Simulation summary

Compound & Method & Electron barrier from the first layer into the second [eV] & Hole barrier from the first layer into the second [eV] & Calculated first layer's gap [eV] & Calculated second layer's gap [eV] \\
\hline
interface of In$_{0.125}$Ga$_{0.875}$As$_{0.875}$P$_{0.125}$ with In$_{0.0625}$Ga$_{0.9375}$As$_{0.4375}$P$_{0.5625}$, pseudomorphic on In$_{0.0625}$Al$_{0.9375}$As(001) & HSE06 with spin–orbit coupling & 0.301 & 0.108 & 1.17 & 1.58 \\
In0.1875Ga0.8125P/Al0.75Ga0.25As on AlP0.8125Sb0.1875(110) & HSE06 with spin–orbit coupling & -0.191 & -0.0846 & 2.10 & 1.82 \\